Computed values

Crystal & Space group & Functional & Result \\
\hline
orthorhombic Zr$_{4}$BN & Imma, no. 74 & DFT (r2SCAN) & ħω_p,a 2.9 eV; Drude plasma frequency along b 2.6 eV; c-axis plasma frequency 2.5 eV \\
tetragonal Th$_{2}$Tl & I4/mcm, no. 140 & DFT (r2SCAN) & unscreened plasma energy ħω_pl 3.4 eV; root-mean-square Fermi velocity 0.43 ×10⁶ m/s; electronic density of states N(E$_{F}$) for both spin directions 0.75 per eV per atom; λ 0.44; transport e-ph coupling strength (λ$_{tr}$) 0.42; phonon energy ħω where cumulative λ$_{tr}$(ω) reaches λ$_{tr}$/2 7.1 meV \\
hexagonal CaPd$_{5}$ & P6/mmm, no. 191 & DFT (r2SCAN) & unscreened plasma energy ħω_pl 5.0 eV; root-mean-square Fermi velocity 0.45 ×10⁶ m/s; electronic density of states N(E$_{F}$) for both spin directions 0.87 per eV per atom; λ 0.44; transport e-ph coupling strength (λ$_{tr}$) 0.46; phonon energy ħω where cumulative λ$_{tr}$(ω) reaches λ$_{tr}$/2 10 meV \\
NiAs-type IrSn & - & DFT (r2SCAN) & unscreened plasma energy ħω_pl 6.5 eV; root-mean-square Fermi velocity 0.92 ×10⁶ m/s; electronic density of states N(E$_{F}$) for both spin directions 0.37 per eV per atom; λ 0.35; transport e-ph coupling strength (λ$_{tr}$) 0.36; phonon energy ħω where cumulative λ$_{tr}$(ω) reaches λ$_{tr}$/2 9.0 meV \\
LaPtIn & P-62m & PBEsol+SOC & ħω_p,a 2.5 eV; c-axis plasma frequency 3.6 eV \\
NdAuIn & P-62m & DFT (r2SCAN) & unscreened plasma energy ħω_pl 3.2 eV; root-mean-square Fermi velocity 0.46 ×10⁶ m/s; Allen–Dynes logarithmically averaged phonon energy 8.3 meV; coupling-weighted RMS phonon energy 10 meV; EPC constant λ × second moment of the phonon energy ⟨ω²⟩ 33 meV²; phonon energy at which the cumulative electron-phonon coupling λ(ω) reaches half its total 8.9 meV \\
L12 TaIr3 & Pm-3m & PBEsol+SOC & unscreened plasma energy ħω_pl 5.1 eV; root-mean-square Fermi velocity 0.65 ×10⁶ m/s; electronic density of states N(E$_{F}$) for both spin directions 0.34 per eV per atom; λ 0.21; transport e-ph coupling strength (λ$_{tr}$) 0.22; phonon energy ħω where cumulative λ$_{tr}$(ω) reaches λ$_{tr}$/2 20 meV \\
monoclinic CuAl & C2/m, no. 12 & DFT (r2SCAN) & unscreened plasma energy ħω_pl 6.5 eV; root-mean-square Fermi velocity 0.96 ×10⁶ m/s; Allen–Dynes logarithmically averaged phonon energy 19 meV; coupling-weighted RMS phonon energy 26 meV; EPC constant λ × second moment of the phonon energy ⟨ω²⟩ 160 meV²; phonon energy at which the cumulative electron-phonon coupling λ(ω) reaches half its total 18 meV \\
tetragonal HfGeTe & P4/nmm, no. 129 & DFT (r2SCAN) & ħω_p,a 4.4 eV; c-axis plasma frequency 1.0 eV \\
orthorhombic Sr$_{3}$In$_{5}$ & Cmcm, no. 63 & DFT (r2SCAN) & ħω_p,a 3.4 eV; Drude plasma frequency along b 1.8 eV; c-axis plasma frequency 2.2 eV \\
tetragonal Gd$_{2}$BiO$_{2}$ & I4/mmm, no. 139 & DFT-PBEsol & ħω_p for each spin channel 3.1 eV; per-spin electronic density of states D(E$_{F}$) 0.069 per eV per atom; electron–phonon coupling constant λ for each spin channel 0.60; λ$_{tr}$ (each spin) 0.93 \\
tetragonal LaNi$_{2}$GeAs & P4/nmm, no. 129 & DFT (r2SCAN) & unscreened plasma energy ħω_pl 4.4 eV; root-mean-square Fermi velocity 0.51 ×10⁶ m/s; electronic density of states N(E$_{F}$) for both spin directions 0.48 per eV per atom; λ 0.44; transport e-ph coupling strength (λ$_{tr}$) 0.46; phonon energy ħω where cumulative λ$_{tr}$(ω) reaches λ$_{tr}$/2 13 meV \\
hexagonal LuPtIn & P-62m, no. 189 & DFT (r2SCAN) & unscreened plasma energy ħω_pl 4.2 eV; root-mean-square Fermi velocity 0.45 ×10⁶ m/s; electronic density of states N(E$_{F}$) for both spin directions 0.67 per eV per atom; λ 0.51; transport e-ph coupling strength (λ$_{tr}$) 0.53; phonon energy ħω where cumulative λ$_{tr}$(ω) reaches λ$_{tr}$/2 10 meV \\
hexagonal ScRuGe & P-62m, no. 189 & DFT (r2SCAN) & unscreened plasma energy ħω_pl 2.9 eV; root-mean-square Fermi velocity 0.41 ×10⁶ m/s; electronic density of states N(E$_{F}$) for both spin directions 0.31 per eV per atom; λ 0.36; transport e-ph coupling strength (λ$_{tr}$) 0.59; phonon energy ħω where cumulative λ$_{tr}$(ω) reaches λ$_{tr}$/2 14 meV \\
Co23B6 & Fm-3m & DFT-PBEsol & ħω_p (majority spin) 2.2 eV; majority-spin density of states at the Fermi level 0.17 per eV per atom; majority-spin electron–phonon coupling constant λ 0.12; electron–phonon transport coupling constant λ$_{tr}$ for majority-spin carriers 0.12; Drude plasma energy ħω_p in the minority-spin channel 1.7 eV; minority-spin density of states at the Fermi level 0.78 per eV per atom \\
cubic BaLaRh$_{4}$ & F-43m, no. 216 & DFT (r2SCAN) & unscreened plasma energy ħω_pl 4.1 eV; root-mean-square Fermi velocity 0.43 ×10⁶ m/s; electronic density of states N(E$_{F}$) for both spin directions 0.65 per eV per atom; λ 0.50; transport e-ph coupling strength (λ$_{tr}$) 0.52; phonon energy ħω where cumulative λ$_{tr}$(ω) reaches λ$_{tr}$/2 12 meV \\